DFT results

hexagonal Mn3Sn [P6_3/mmc], Sb substitutional on Sn (Sb_Sn), 1 in every 6 substituted by PBEsol → lattice constant a 5.362 Å, lattice constant c 4.246 Å, mean distance from the doped site to its 12 nearest neighbours 2.693 Å, change in volume per atom -0.207 %
CdSnSb2 [R3m], neutral Sb vacancy (next to 1 Cd and 3 Sn), 28-atom cell by PBEsol → mean outward shift of the defect site's first shell of neighbours -0.287 Å, largest shift of a host atom 0.485 Å
orthorhombic FePdNi [Imm2] by EAM (force field) → volume 13 Å³ per atom
In3GaN4 [R3m], neutral Li interstitial, 32-atom cell by PBEsol+D3 → calculated gap between filled and empty levels 0.000 eV
triclinic LiCuPO4 [P-1], N substitutional on O (N_O) (site 3 of 8), 1 in every 16 substituted by PBEsol+D3 → net spin moment of the cell 3 μB, largest spin moment on one atom 0.565 μB
monoclinic RuNiGe2 [P2_1], (100) surface, 4.8 Å thick film by PBE → mean distance to the nearest neighbour 2.429 Å, distance between the film's outermost nuclei 3.262 Å, shortest distance between two atoms 2.412 Å
A15 Mo3Pt by PBE → calculated band gap 0.0 eV [observed: band gap 0 eV (A15, a metal, no gap)]
B2 CoSi, (110) surface, 5.8 Å thick film by PBEsol → surface energy 1.2 J/m²
orthorhombic Co3Ag3Sn2 [Pmm2] by PET-OMat-S (machine-learned potential) → energy of formation 0.2 eV per atom
orthorhombic Ti2TaNi6Pt3 [Pmm2], Cu substitutional on Ni (Cu_Ni) (site 6 of 6), 16.7% Cu doping by LDA → density of states within about 0.4 eV of the Fermi level 0.797 states/eV per atom
trigonal Sc2TiRu3 [P-3m1] by PBEsol → energy of mixing from ScRu and TiRu in the Pm-3m structure 1.431 meV/atom
Sc2InAlN4 [Cm] by PW91 → calculated widest gap near the Fermi level 1.266 eV, calculated gap between filled and empty levels 1.266 eV